PBEsol run on NaCl-type scandium bismuthide finished: DOS near E_F (about ±0.2 eV) = 0.198 states/eV per atom, ⟨v_F⟩ = 6.414 10⁵ m/s
PBE run on IrPtGeSi (space group P2_1/m), (010)-oriented surface, 3.7 Å film finished: DOS near E_F (about ±0.2 eV) = 0.482 states/eV per atom